Computed values

isolated slab with 6 metal-atom layers built from bulk ferroelectric Pca21 ZrO2 in the (001) orientation, polar axis c, with 1 × (F⁻ added on the positive face and H⁺ added on the negative face) per 27 Å² cell | LDA on r2SCAN+rVV10 geometries (remark: not checked against measurements; rough, as the bare film leaves this phase) | reaction energy relative to the bare film per pair of charges added to the surfaces, with uptake of HF (negative if favorable): -1.663 eV